Calculated properties

With HSE06 on r²SCAN geometries, we obtain for a Zn atom (with a share of the trapped electrons; neighbours O at 1.98, 2.05 and 2.07 Å; nearest metal In at 2.57 Å; 2.03 Å from the defect) at an O vacancy (charge 0; the missing O was bonded to 3 In and 1 Zn; nearest metals In at 1.7 Å, Zn at 2.0 Å, In at 2.5 Å, In at 2.9 Å and In at 2.9 Å) in amorphous InGaZnO4 of low density (5.53 g/cm³) (remark: such values missed their lab check; a learned potential made the glass) a quadrupole coupling C_Q of ⁶⁷Zn of 17.5 MHz and a field-gradient asymmetry η of 0.27.
Calculations on the gas-phase reaction BH3(NCMe) → BH3 + MeCN (NCMe: acetonitrile) with a collision-limit estimate on r²SCAN-D4//PBE0-D3(BJ) (remark: not checked against measurements) yield a log10 of an upper bound on the high-pressure rate constant in s⁻¹ (200 °C) of 5.2, a log10 of an upper bound on the high-pressure rate constant in s⁻¹ (300 °C) of 7.3 and a log10 of an upper bound on the high-pressure rate constant in s⁻¹ (400 °C) of 8.7.
Calculations on the reaction OH* + Hhfac → hfac* + H2O (Hhfac = hexafluoroacetylacetone (enol)) on methylated amorphous SiO2 as a model for SiOCH, with 2.8 Si–CH3 nm⁻² and 1.4 OH nm⁻² (1.45 nm² supercell) with ωB97M-V//r²SCAN+rVV10 (remark: not checked against measurements; one patch of a glass that a learned potential made; the slab may have a lower form) yield a reaction energy (from the separated reactants to the adsorbed products) of -0.22 eV, a reaction energy (from the separated reactants to the separated products) of 0.01 eV and a desorption energy of the gaseous product of 0.23 eV.
With RPBE//rev-vdW-DF2, we obtain for a CH3C adlayer on the Al-terminated γ-TiAl(110) surface (surface cell area 1.37 nm²) (remark: not checked against measurements) a mean formation energy per adsorbate (0.7 per nm², against CH4(g) and H2(g)) of 2.18 eV, a mean formation energy per adsorbate (2.9 per nm², against CH4(g) and H2(g)) of 2.19 eV, a mean formation energy per adsorbate (4.4 per nm², against CH4(g) and H2(g)) of 2.36 eV, a mean formation energy per adsorbate (5.8 per nm², against CH4(g) and H2(g)) of 2.54 eV and a mean formation energy per adsorbate (7.3 per nm², against CH4(g) and H2(g)) of 2.72 eV.
Calculations on a carbon atom occupying a selenium lattice site in Ge4Se3S (space group P-1, triclinic) (chemically ordered alloy, 2i site, 3 Ge neighbors, mean bond length 2.57 Å) with r²SCAN+rVV10 yield a unpaired electrons (charge 0) of 0.0, a unpaired electrons (charge -1) of 1, a unpaired electrons (charge -2) of 0.0 and a local moment on the C atom (charge -1, in its PAW sphere) of 0.06 μB.
Calculations on an O vacancy (charge +1; the missing O was bonded to 2 In and 2 Ga; nearest metals Ga at 1.8 Å, Ga at 2.2 Å, In at 2.5 Å, In at 2.6 Å and In at 3.6 Å) in amorphous In-Ga-O with In:Ga = 3:1 with HSE (remark: not checked against measurements; a learned potential made the glass; it may ionize in a larger cell) yield an energy relative to the mean of the two neighbouring charge states (positive if this form is never stable) of 0.61 eV.
With r²SCAN+rVV10, we obtain for a free-standing (100) film of 6 cation layers cut from monoclinic (P21/c) HfO2 (with 1 H2O taken up on each face per 27 Å² cell) (remark: not checked against measurements) a mean cation Bader charge in cation layer 1 (counted from the surface, mean of both faces) of 2.62 e, a mean cation Bader charge in cation layer 2 (counted from the surface, mean of both faces) of 2.65 e and a mean cation Bader charge in cation layer 3 (counted from the surface, mean of both faces) of 2.65 e.
Calculations on SiBrN(CH3)2 adsorbed on Si-terminated ZrSi2(021) (axes c < a < b) with RPBE//rev-vdW-DF2 (remark: the same calculation in rev-vdW-DF2 missed its lab check) yield a formation energy (against CH4(g), NH3(g), SiH4(g), HBr(g) and H2(g)) of 0.98 eV.
Calculations on La-doped wurtzite GaN with La on 8.33% of cation sites ((0001) film, +1% biaxial strain, one Ga44La4N48 SQS, lowest-barrier unconstrained switching path found, 48 f.u.) with r²SCAN+rVV10 yield a volume per cation site (at the transition state) of 24.66 Å³, a c/a ratio (at the transition state) of 1.613 and a computed band gap (at the transition state) of 1.75 eV.
Calculations on an ordered monolayer of the phosphonic acid C12H27O3P (R-PO(OH)2 → RPO3H* + ½ H2, R = dodecyl) on bare Au(111) (3.43 molecules per nm², 1 per cell) with optB88-vdW on rev-vdW-DF2 geometries (remark: not checked against measurements; without the herringbone reconstruction) yield a reaction energy per molecule (from the uncoated surface and the gas, negative if favourable) of -1.83 eV.
Calculations on one NH3 molecule in a-BN with sp² hybridization (diffusion bottleneck of a single cell, in an B6N6 ring, centered 1.88 Å from the closest atom of the guest-free glass, closest contact d(H–N) = 1.82 Å) with transition-state theory on r²SCAN+rVV10 (remark: not checked against measurements; the glass is a bond-switching model; for the intact gas, which may also react with the glass; a lower path may be missing; uncertain by an order of magnitude or more; a real film may be far more permeable) yield a log10 of the permeability in mol/(m s Pa) (that cell's, dilute gas, 200 °C) of -50.7 and a log10 of the permeability in mol/(m s Pa) (that cell's, dilute gas, 400 °C) of -40.4.
Calculations on the recoil ejection of Al from the surface of bare α-Al2O3(0001) (kick 25° from the outward normal at a random open azimuth to the Al atom, which has 3 Al-O bonds to the surface and is outermost, 1.37 nm² cell at 0 K, one trajectory after a recoil of 18.42 eV) with r²SCAN molecular dynamics yield a magnetic moment within the Al's atomic spheres (at 5.58 fs) of 0.00 μB, a magnetic moment within the Al's atomic spheres (at 10.81 fs) of 0.19 μB, a magnetic moment within the Al's atomic spheres (at 16.75 fs) of 0.21 μB, a magnetic moment within the Al's atomic spheres (at 23.59 fs) of 0.00 μB, a magnetic moment within the Al's atomic spheres (at 31.2 fs) of 0.00 μB and a magnetic moment within the Al's atomic spheres (at 41.18 fs) of 0.00 μB.
With GGA-PBEsol, we obtain for the Al vacancy on Al/Cu-terminated C2/m CuAl(20-1) (ideal cut, cell with β = 125°) (remark: the same calculation in r2SCAN missed its lab check on pure metals' adatoms; a lower form of the defect may exist; another, rearranged cut of this plane is lower; this ideal face wouldn't be stable in equilibrium) a migration barrier (along [0-10]) of 0.92 eV, an activation energy of diffusion, formation plus migration (along [0-10], stoichiometric crystal at 300 °C) of 1.93 eV, a migration barrier (across [0-10]) of 0.92 eV and an activation energy of diffusion, formation plus migration (across [0-10], stoichiometric crystal at 300 °C) of 1.93 eV.
With HSE06 on r²SCAN geometries, we obtain for SnO2 (P42/mnm) with a substitutional arsenic concentration of 1.7×10²¹ cm⁻³ (6.25% of the tin positions) (periodic dopants in the neutral charge state, lattice vectors of the r2SCAN-relaxed undoped host, spin-orbit effects omitted) (remark: not checked against measurements) a shift on doping of the lowest level into which the conduction band edge splits of -0.645 eV, a spectral weight of the lowest level into which the conduction band edge splits of 87 %, a shift on doping of the second-lowest level into which the conduction band edge splits of 2.194 eV and a spectral weight of the second-lowest level into which the conduction band edge splits of 11 %.
Calculations on the reaction SiCl2(g) + H* → SiHCl2* (insertion in a surface bond) at a surface Ge atom next to Si on H-covered Si(001)-2×1 (2.36 nm² cell) with RPBE//r²SCAN+rVV10 (remark: not checked against measurements) yield an activation barrier (from the adsorbed state) of 0.58 eV, a transition-state energy (relative to the separated reactants) of 0.78 eV, a reverse barrier of 1.98 eV and an overall barrier (largest rise from any state to a later one) of 0.78 eV.
Calculations on structurally amorphous W80O20 (from a melt-quench simulation) with GGA-PBEsol (remark: a learned potential made the glass) yield a shortest distance from O to the nearest O of 2.28 Å, a shortest distance from O to the nearest W of 1.85 Å and a shortest distance from W to the nearest W of 2.42 Å.
With DD-PBE0, we obtain for a single Cl-for-O substitution in an amorphous oxide with cation composition In:Ga:Zn = 5:1:6 (at an O site with original bond lengths of 1.94, 1.97 and 2.03 Å (Zn–O) and 2.10 Å (In–O)) (remark: a learned potential made the glass; not checked against measurements; one site in one model) a reaction energy of filling the O vacancy (negative if favourable) (from ½Cl2, charge 0 when empty and +1 when filled, Fermi level at the conduction band minimum) of -1.72 eV and a reaction energy of filling the O vacancy (negative if favourable) (from ½Cl2, charge +2 when empty and +1 when filled, Fermi level at the conduction band minimum) of -1.72 eV.
With HSE06 on r²SCAN geometries, we obtain for a Zn atom (bonded to 5 O at 1.96 to 2.19 Å) in amorphous mixed oxide of indium, gallium and zinc in the atomic proportions 1:3:6 (melt-quench model no. 4, without defects) (remark: such values missed their lab check; a learned potential made the glass) a quadrupole coupling C_Q of ⁶⁷Zn of 22.0 MHz.
Calculations on the Ne + Rb system (two neutral atoms in free space) (lowest state identified, atoms colliding head-on, vs. initial relative kinetic energy) with scalar-relativistic CCSD(T) (remark: not checked against measurements) yield a distance of closest approach (at 1 eV) of 2.155 Å, a distance of closest approach (at 3 eV) of 1.867 Å, a distance of closest approach (at 10 eV) of 1.546 Å, a distance of closest approach (at 30 eV) of 1.230 Å, a distance of closest approach (at 100 eV) of 0.906 Å and a distance of closest approach (at 300 eV) of 0.681 Å.
Calculations on the gas-phase dissociative ionization e⁻ + SnBrI2 → SnI2⁺ (rearranged) + Br + 2 e⁻ with ωB97M-V//ωB97X-D3(BJ) (remark: not checked against measurements) yield a thermochemical threshold energy at 0 K of 10.29 eV.
With PBE0-D3(BJ)//ωB97X-D3(BJ), we obtain for the gas-phase dissociative ionization e⁻ + ZnMe(NEtMe) → ZnMe + NEtMe⁺ (rearranged) + 2 e⁻ (remark: not checked against measurements) a thermochemical threshold energy at 0 K of 8.12 eV.
With LAK, we obtain for SrAg (space group Pnma) (r2SCAN structure, axes b < c < a) a product ρλ of resistivity and mean free path (constant mean free path, along a) of 19.7 ×10⁻¹⁶ Ω m², a product ρλ of resistivity and mean free path (constant mean free path, along b) of 17.6 ×10⁻¹⁶ Ω m², a product ρλ of resistivity and mean free path (constant mean free path, along c) of 32.4 ×10⁻¹⁶ Ω m² and a product ρλ of resistivity and mean free path (constant mean free path, from the conductivity's mean over directions) of 21.6 ×10⁻¹⁶ Ω m².
Calculations on cyclo[CH2CH2CH2CHCH]* ⟶ cyclo[CH2CH2CHCHCH]* + H* on Al3Ti(110) with Al termination with r²SCAN+rVV10//rev-vdW-DF2 (remark: not checked against measurements) yield a reaction energy (each species adsorbed separately) of 0.26 eV.
Calculations on hydrogen in an interstitial position in calcium fluoride (CaF2) (space group Fm-3m, cubic) (minimum-energy configuration at every charge state) with HSE (remark: not checked against measurements) yield a change in formation energy at a hydrostatic volume change of -1.5% (charge -1, Fermi level at the valence band top) of 68 meV, a change in formation energy at a hydrostatic volume change of +1.5% (charge -1, Fermi level at the valence band top) of -67 meV, a change in formation energy at -2% biaxial strain in the (001) plane in the most favourable orientation (charge -1, Fermi level at the valence band top) of 56 meV, a change in formation energy at +2% biaxial strain in the (001) plane in the most favourable orientation (charge -1, Fermi level at the valence band top) of -260 meV, a change in formation energy at -1% strain under uniaxial stress along [110] in the most favourable orientation (charge -1, Fermi level at the valence band top) of 10 meV and a change in formation energy at +1% strain under uniaxial stress along [110] in the most favourable orientation (charge -1, Fermi level at the valence band top) of -31 meV.
Calculations on an interstitial O2 molecule in amorphous In-Ga-Zn oxide (In:Ga:Zn = 1:1:4) (mean over sites beside voids, Fermi level at the conduction band minimum, against O2 gas) with HSE (remark: a learned potential made the glass; not checked against measurements, and a related check on crystals missed; without dispersion) yield a formation energy (charge 0) of 1.02 eV, a formation energy (charge -1) of 0.16 eV and a formation energy (charge -2) of -0.18 eV.
Calculations on inward hopping of O atoms at the Al3Sc(111) surface with Al/Sc termination (O coverage 1.1 atoms/nm², from the most stable surface site to the most stable subsurface site up to 2.15 Å deep) with r²SCAN+rVV10 on rescaled rev-vdW-DF2 geometries (remark: not checked against measurements) yield an overall barrier (without zero-point energy) of 1.68 eV.
Calculations on an In atom (bonded to 5 O and 1 H; to 5 O without the defect; 2.03 Å from the defect) at interstitial H (charge -1; as H on metal; nearest metals In at 1.8 Å, In at 2.0 Å, Ga at 2.1 Å, In at 2.6 Å and In at 3.5 Å) in amorphous mixed oxide of indium, gallium and zinc in the atomic proportions 4:2:3 with r²SCAN (remark: not checked against measurements; a learned potential made the glass; usually not the lowest form at this charge; without the cell's charged background, about 0.2 eV higher per unit of positive charge; with the core hole its sign may differ) yield an initial-state In 1s binding-energy shift (relative to its element's mean in the defect-free film) of -0.04 eV and an initial-state In 1s binding-energy shift (relative to the same atom without the defect) of -0.11 eV.
Calculations on the reaction Ru(cymene)(chd)* → Ru(cyclo[CH2CHCHCHCHCH])(cymene)* + H* on Ru(0001) (chd: 1,3-cyclohexadiene, cymene: p-cymene) with RPBE//rev-vdW-DF2 yield an energy of the transition state relative to the gas-phase reactant of 1.20 eV.
Calculations on Ru/β-Si3N4(0001) (single adatom, clean surface) with HSE06+D3(BJ)//r²SCAN+rVV10 (remark: the same calculation in r2SCAN+rVV10 missed its lab check on metal adatoms; the surface is metastable, as it has a lower form) yield an adsorption energy from the free atom (negative if bound) of -5.102 eV.
With GGA-PBEsol, we obtain for La-doped wurtzite AlN with La on 25% of cation sites, confined to alternate (0001) planes (variable-cell relaxation to zero stress, Al36La12N48 supercell) (remark: the same calculation in HSE06 missed its lab check) a computed band gap (counting any defect levels) of 1.49 eV.
Calculations on an N atom (bonded to 3 Si at 1.69 to 1.85 Å; 1.7 Å from the defect's centre; 0.8 Å into the 4H-SiC from the interface) at a Si dangling bond (backed by two C and one N) (charge +1; 0.9 Å into the 4H-SiC from the interface) in a stack of 4H-SiC(11-20) surface covered with nitrided SiO2 with HSE06 ΔSCF (remark: atoms' shifts narrowly missed their lab check; one small model of the interface) yield a core-level N 1s binding-energy shift (relative to the same atom without the defect) of 1.11 eV.
Calculations on the gas-phase reaction InMe2(hmds) → InMe2 + hmds (hmds: bis(trimethylsilyl)amido) with a collision-limit estimate on CCSD(T)//PBE0-D3(BJ) (remark: not checked against measurements) yield a log10 of an upper bound on the high-pressure rate constant in s⁻¹ (200 °C) of -18.8, a log10 of an upper bound on the high-pressure rate constant in s⁻¹ (300 °C) of -11.9 and a log10 of an upper bound on the high-pressure rate constant in s⁻¹ (400 °C) of -7.0.